Relaxed structures from a DFT study of the step SiMe3(NMe2) → SiMe3* + NMe2* on bare Rh(111)

They can include metastable forms, forms that only their symmetry keeps from distorting, and reference structures, such as a clean host or a free molecule. Many lattices were held, and may come from another functional. Learned potentials proposed many of the starting structures, and made any amorphous part.

A slab (5 C, 15 H, 1 N, 64 Rh and 1 Si atoms), relaxed in r2SCAN+rVV10 with the first 32 atoms held:
86
Lattice="10.7142 0 0 -5.3571 9.2788 0 0 0 21" pbc="T T F"
Rh 0 1.546 4.75
Rh 2.679 1.546 4.75
Rh 5.357 1.546 4.75
Rh 8.036 1.546 4.75
Rh -1.339 3.866 4.75
Rh 1.339 3.866 4.75
Rh 4.018 3.866 4.75
Rh 6.696 3.866 4.75
Rh -2.679 6.186 4.75
Rh 0 6.186 4.75
Rh 2.679 6.186 4.75
Rh 5.357 6.186 4.75
Rh -4.018 8.506 4.75
Rh -1.339 8.506 4.75
Rh 1.339 8.506 4.75
Rh 4.018 8.506 4.75
Rh 1.339 0.773 6.937
Rh 4.018 0.773 6.937
Rh 6.696 0.773 6.937
Rh 9.375 0.773 6.937
Rh 0 3.093 6.937
Rh 2.679 3.093 6.937
Rh 5.357 3.093 6.937
Rh 8.036 3.093 6.937
Rh -1.339 5.413 6.937
Rh 1.339 5.413 6.937
Rh 4.018 5.413 6.937
Rh 6.696 5.413 6.937
Rh -2.679 7.732 6.937
Rh 0 7.732 6.937
Rh 2.679 7.732 6.937
Rh 5.357 7.732 6.937
Rh 2.688 0.008 9.091
Rh 5.361 0.004 9.109
Rh 1.337 2.327 9.089
Rh 4.021 2.34 9.13
Rh 6.689 2.32 9.094
Rh 9.364 2.317 9.094
Rh 5.343 4.635 9.091
Rh 8.027 4.645 9.091
Rh 0.003 4.651 9.094
Rh 2.679 4.653 9.094
Rh -1.325 6.967 9.085
Rh 1.357 6.953 9.137
Rh 4 6.959 9.102
Rh 6.684 6.96 9.091
Rh 2.67 9.274 9.096
Rh 5.343 9.277 9.097
Rh 2.66 1.542 11.245
Rh 8.037 1.558 11.25
Rh 1.275 3.847 11.231
Rh 6.705 3.872 11.248
Rh -2.676 6.195 11.246
Rh 5.399 6.217 11.223
Rh -0.009 1.537 11.254
Rh 5.337 1.575 11.275
Rh -1.364 3.873 11.251
Rh -0.021 6.197 11.257
Rh -4.016 8.518 11.252
Rh -1.358 8.51 11.254
Rh 1.329 8.531 11.348
Rh 4.009 8.52 11.257
Rh 3.98 3.886 11.37
Rh 2.677 6.161 11.423
N 3.371 4.987 13.021
H 1.501 3.977 13.344
H 5.194 6.083 13.326
Si 1.088 8.936 13.667
H 4.591 1.381 13.88
C 2.383 4.35 13.898
C 4.444 5.49 13.884
H 6.192 2.151 13.995
H 0.373 6.561 14.105
H 3.444 8.173 14.112
H 8.66 0.645 14.232
H -0.993 7.668 14.198
C 5.615 1.257 14.257
H 2.834 3.494 14.418
H 4.97 4.653 14.361
C 0.067 7.553 14.453
C 2.798 8.981 14.469
H 2.018 5.073 14.64
H 4.029 6.146 14.661
H 5.554 1.207 15.355
H 0.161 7.584 15.547
H 2.712 8.903 15.561

A slab (5 C, 15 H, 1 N, 64 Rh and 1 Si atoms), relaxed in rev-vdW-DF2 with the first 32 atoms held:
86
Lattice="10.7142 0 0 -5.3571 9.2788 0 0 0 21" pbc="T T F"
Rh 0 1.546 4.75
Rh 2.679 1.546 4.75
Rh 5.357 1.546 4.75
Rh 8.036 1.546 4.75
Rh -1.339 3.866 4.75
Rh 1.339 3.866 4.75
Rh 4.018 3.866 4.75
Rh 6.696 3.866 4.75
Rh -2.679 6.186 4.75
Rh 0 6.186 4.75
Rh 2.679 6.186 4.75
Rh 5.357 6.186 4.75
Rh -4.018 8.506 4.75
Rh -1.339 8.506 4.75
Rh 1.339 8.506 4.75
Rh 4.018 8.506 4.75
Rh 1.339 0.773 6.937
Rh 4.018 0.773 6.937
Rh 6.696 0.773 6.937
Rh 9.375 0.773 6.937
Rh 0 3.093 6.937
Rh 2.679 3.093 6.937
Rh 5.357 3.093 6.937
Rh 8.036 3.093 6.937
Rh -1.339 5.413 6.937
Rh 1.339 5.413 6.937
Rh 4.018 5.413 6.937
Rh 6.696 5.413 6.937
Rh -2.679 7.732 6.937
Rh 0 7.732 6.937
Rh 2.679 7.732 6.937
Rh 5.357 7.732 6.937
Rh 2.685 0.008 9.101
Rh 5.361 0.004 9.122
Rh 10.7 0 9.107
Rh 1.335 2.325 9.099
Rh 4.018 2.34 9.141
Rh 6.688 2.321 9.103
Rh 9.363 2.318 9.105
Rh 5.343 4.637 9.103
Rh 8.027 4.644 9.101
Rh 0 4.65 9.102
Rh 2.677 4.652 9.109
Rh -1.329 6.967 9.097
Rh 4.001 6.959 9.112
Rh 6.686 6.962 9.098
Rh 2.668 9.275 9.109
Rh 1.355 6.956 9.151
Rh 1.277 3.849 11.244
Rh 5.396 6.215 11.236
Rh -0.012 1.538 11.272
Rh 2.661 1.542 11.263
Rh 5.337 1.572 11.29
Rh 8.033 1.557 11.268
Rh -1.364 3.872 11.269
Rh 6.701 3.871 11.266
Rh -2.678 6.194 11.263
Rh -0.02 6.196 11.272
Rh -4.018 8.517 11.27
Rh -1.357 8.508 11.275
Rh 4.008 8.519 11.272
Rh 3.982 3.886 11.389
Rh 2.679 6.162 11.438
Rh 1.329 8.529 11.371
N 3.37 4.985 13.055
H 1.495 3.962 13.371
H 5.21 6.07 13.358
Si 1.074 8.974 13.71
C 2.374 4.351 13.934
C 4.439 5.499 13.926
H 4.56 1.419 13.959
H 6.172 2.197 14.076
H 0.374 6.578 14.158
H 3.448 8.21 14.158
H 8.656 0.696 14.284
C 5.593 1.292 14.328
H -1.011 7.684 14.254
H 4.951 4.662 14.436
H 2.829 3.498 14.473
C 0.059 7.576 14.502
C 2.793 9.022 14.516
H 1.995 5.086 14.67
H 4.016 6.184 14.685
H 5.545 1.216 15.433
H 0.164 7.62 15.604
H 2.695 8.938 15.615

A slab (5 C, 15 H, 1 N, 64 Rh and 1 Si atoms), relaxed in PBEsol with the first 32 atoms held:
86
Lattice="10.7142 0 0 -5.3571 9.2788 0 0 0 21" pbc="T T F"
Rh 0 1.546 4.75
Rh 2.679 1.546 4.75
Rh 5.357 1.546 4.75
Rh 8.036 1.546 4.75
Rh -1.339 3.866 4.75
Rh 1.339 3.866 4.75
Rh 4.018 3.866 4.75
Rh 6.696 3.866 4.75
Rh -2.679 6.186 4.75
Rh 0 6.186 4.75
Rh 2.679 6.186 4.75
Rh 5.357 6.186 4.75
Rh -4.018 8.506 4.75
Rh -1.339 8.506 4.75
Rh 1.339 8.506 4.75
Rh 4.018 8.506 4.75
Rh 1.339 0.773 6.937
Rh 4.018 0.773 6.937
Rh 6.696 0.773 6.937
Rh 9.375 0.773 6.937
Rh 0 3.093 6.937
Rh 2.679 3.093 6.937
Rh 5.357 3.093 6.937
Rh 8.036 3.093 6.937
Rh -1.339 5.413 6.937
Rh 1.339 5.413 6.937
Rh 4.018 5.413 6.937
Rh 6.696 5.413 6.937
Rh -2.679 7.732 6.937
Rh 0 7.732 6.937
Rh 2.679 7.732 6.937
Rh 5.357 7.732 6.937
Rh 2.695 0.007 9.085
Rh 5.351 0.008 9.137
Rh 8.026 0.004 9.064
Rh 10.706 0 9.066
Rh 1.342 2.321 9.065
Rh 4.022 2.336 9.124
Rh 6.681 2.316 9.086
Rh 9.361 2.318 9.069
Rh -0.002 4.647 9.066
Rh 2.679 4.646 9.067
Rh 5.344 4.633 9.071
Rh 8.025 4.643 9.06
Rh 1.347 6.95 9.095
Rh -1.329 6.973 9.079
Rh 4.002 6.958 9.073
Rh 6.687 6.962 9.065
Rh -0.019 1.54 11.204
Rh 2.626 1.559 11.199
Rh 8.051 1.552 11.205
Rh 1.272 3.848 11.188
Rh -1.363 3.869 11.201
Rh 6.718 3.885 11.195
Rh -2.688 6.174 11.189
Rh -0.014 6.17 11.203
Rh 5.395 6.216 11.183
Rh -4.049 8.518 11.197
Rh 4.009 8.522 11.204
Rh 5.343 1.592 11.345
Rh 3.968 3.915 11.317
Rh 2.674 6.164 11.327
Rh -1.372 8.492 11.335
Rh 1.376 8.487 11.257
N 3.338 5.051 12.946
H 5.169 2.639 13.002
H -2.299 8.068 13.013
H 5.188 6.129 13.219
Si 0.239 9.168 13.225
H 1.487 3.986 13.25
C 5.423 1.756 13.702
C -1.435 8.353 13.72
C 2.336 4.449 13.82
C 4.363 5.637 13.803
H 6.363 2.063 14.186
H -1.2 7.399 14.219
H 4.574 1.783 14.409
H 2.794 3.647 14.435
H 4.834 4.855 14.433
H 2.427 8.998 14.429
H -1.939 9.052 14.409
H 1.898 5.215 14.492
H 3.922 6.419 14.453
H 1.551 7.44 14.462
C 1.435 8.533 14.552
H 1.041 8.773 15.558
